Simulation summary

Formula	System	Theory	Remark	Result
Be and Zr co-doped wurtzite GaN (25% and 25% of cation sites, respectively)	stress-free, one quasi-random Ga24Be12Zr12N48 cell	DFT (r2SCAN)	not checked against measurements	a-axis length 3.239 Å; unit-cell dimension along the c axis 5.018 Å
rutile TiO2 with 2 Ga_Ti and 1 V_O per 8-f.u. cell	lowest arrangement found, (101) film clamped to the lattice of RuO2, space group P1, the ideal rutile cell's axes	DFT-LDA	not checked against measurements; for one orientation of the dopants; the film keeps a shear from its dopants' order	unit-cell dimension a 4.569 Å; lattice constant b 4.431 Å; length of lattice vector c 2.960 Å
TiO2/GeO2 superlattice (anatase structure, (001) orientation)	5 and 1 cation planes in turn, stress-free, space group I-4m2, the ideal anatase cell's axes a ≤ b	DFT (PBEsol)	not checked against measurements	unit-cell dimension a 3.744 Å; lattice constant b 3.744 Å; length of lattice vector c 9.625 Å; volume per formula unit 33.73 Å^3
anatase cell of 16 TiO2 units with 1 Pb and 2 Ta occupying Ti positions	lowest arrangement found, stress-free, space group P1, the ideal anatase cell's axes a ≤ b	DFT-LDA	not checked against measurements	unit-cell dimension a 3.757 Å; lattice constant b 3.766 Å; length of lattice vector c 10.075 Å; volume per formula unit 35.64 Å^3; largest deviation of α, β or γ from 90° 0.3 °